Simulation summary

Crystal; Symmetry; Functional; Remark; Result
tetragonal PdNi₃Fe₂; #123; GGA-PBEsol; without LO-TO splitting; maximum zone-center phonon frequency (no LO-TO splitting) 295 cm⁻¹
L21 GaFe₂Mn; #225; MS-B86bl; "not the ground state; doubtful"; V/N 11.7 A^3/atom